## tetragonal ordered Sr4As0.5P2.5 [I-4]
GGA-PBEsol results
elastic constant C33: 90.13 GPa
elastic constant C44: 18.42 GPa
Poisson's ratio (Hill average): 0.273

## FrK2Ag3Bi2 [R-3m]
r2SCAN meta-GGA results
elastic constant C33: 27.10 GPa
elastic constant C44: 14.85 GPa
Poisson's ratio (Hill average): 0.264
longitudinal speed of sound in a polycrystal: 2.293 km/s
transverse speed of sound in a polycrystal: 1.298 km/s
elastic Debye temperature: 131.9 K